{"formula": "hexagonal Ta2N", "sg": "P-31m", "xc": "r²SCAN+rVV10", "modulus of elasticity in shear [GPa]": 165, "E [GPa]": 421, "expt.": "Ta2N (P63/mmc): Young's modulus 400 GPa (film, vacuum annealed at 600 C, on sapphire, nanoindentation)"}
{"formula": "tetragonal Cd4TeSeS2", "sg": "I-4", "xc": "r²SCAN+rVV10", "modulus of elasticity in shear [GPa]": 15, "E [GPa]": 41}
{"formula": "B1 SnC", "xc": "r²SCAN+rVV10", "modulus of elasticity in shear [GPa]": 116, "E [GPa]": 277}
{"formula": "chalcopyrite BeSiAs2", "xc": "r²SCAN", "modulus of elasticity in shear [GPa]": 64, "E [GPa]": 153}
{"formula": "rhombohedral Sr3CaGe8", "sg": "R32", "xc": "r²SCAN", "modulus of elasticity in shear [GPa]": 22, "E [GPa]": 57}
{"formula": "tetragonal HoCo2Si2", "sg": "I4/mmm", "xc": "r²SCAN+rVV10", "modulus of elasticity in shear [GPa]": 113, "E [GPa]": 276}
{"formula": "orthorhombic Sc2TeSe2", "sg": "Immm", "xc": "r²SCAN", "modulus of elasticity in shear [GPa]": 31, "E [GPa]": 76}
{"formula": "monoclinic YGaTe2", "sg": "P21/m", "xc": "r²SCAN+rVV10", "modulus of elasticity in shear [GPa]": 38, "E [GPa]": 94}
{"formula": "orthorhombic Mn5Co6Al", "sg": "Cmmm", "xc": "r²SCAN", "modulus of elasticity in shear [GPa]": 126, "E [GPa]": 313}
{"formula": "orthorhombic MgGeN2", "xc": "r²SCAN", "modulus of elasticity in shear [GPa]": 92, "E [GPa]": 232}
{"formula": "hexagonal TmMg3Au2", "sg": "P-62m", "xc": "r²SCAN", "modulus of elasticity in shear [GPa]": 31, "E [GPa]": 80}
{"formula": "Sc3AgO", "sg": "I4/mcm", "xc": "r²SCAN+rVV10", "modulus of elasticity in shear [GPa]": 65, "E [GPa]": 163}
{"formula": "tetragonal Cu2InGaTe4", "sg": "I-4", "xc": "r²SCAN+rVV10", "modulus of elasticity in shear [GPa]": 24, "E [GPa]": 64}
{"formula": "orthorhombic VMo", "sg": "Cmmm", "xc": "r²SCAN", "modulus of elasticity in shear [GPa]": 75, "E [GPa]": 203}
{"formula": "orthorhombic Mg14FeVO16", "sg": "Pmmm", "xc": "r²SCAN+U", "modulus of elasticity in shear [GPa]": 126, "E [GPa]": 303}
{"formula": "monoclinic LaCCl", "sg": "C2/m", "xc": "r²SCAN", "modulus of elasticity in shear [GPa]": 12, "E [GPa]": 30}
{"formula": "TaAu4", "sg": "I4/mmm", "xc": "r²SCAN", "modulus of elasticity in shear [GPa]": 35, "E [GPa]": 98}
{"formula": "DySc2Bi", "sg": "Cmcm", "xc": "r²SCAN", "modulus of elasticity in shear [GPa]": 40, "E [GPa]": 100}
{"formula": "tetragonal MnNi6As", "sg": "P4/mmm", "xc": "r²SCAN+rVV10", "modulus of elasticity in shear [GPa]": 92, "E [GPa]": 238}
{"formula": "monoclinic Sr5Cr5O14", "sg": "Cm", "xc": "r²SCAN", "modulus of elasticity in shear [GPa]": 70, "E [GPa]": 177}
{"formula": "orthorhombic Gd3AlO6", "sg": "Cmc21", "xc": "r²SCAN", "modulus of elasticity in shear [GPa]": 65, "E [GPa]": 170}
{"formula": "MoMn3B4", "sg": "Pm", "xc": "r²SCAN", "modulus of elasticity in shear [GPa]": 183, "E [GPa]": 438}
{"formula": "monoclinic Zr2Se3", "sg": "C2/m", "xc": "r²SCAN+rVV10", "modulus of elasticity in shear [GPa]": 44, "E [GPa]": 110}
{"formula": "alpha-ThSi2-type LaSi2", "xc": "r²SCAN", "modulus of elasticity in shear [GPa]": 42, "E [GPa]": 108}